Calculations on La₂PO₂ (space group No. 64) with r2SCAN yield a formation enthalpy of -2.9 eV per atom.
With r2SCAN, we obtain for GdNi (space group Cmcm) a formation enthalpy of -0.3 eV per atom. In the lab, it shows a formation enthalpy of -60 kJ/mol (298 K, high temperature calorimetry).
Calculations on Y₃InZrN₄ (space group No. 129) with r2SCAN yield a formation enthalpy of -1.6 eV per atom.
Calculations on CsBaPt₄ (space group No. 216) with r2SCAN yield a formation enthalpy of -0.5 eV per atom.